Calculated properties

| Compound | System | Functional | Ionization energy [eV] |
|---|---|---|---|
| monoclinic Sr₂CdWO₆ | (010) surface | r2SCAN+rVV10 | 6.2 |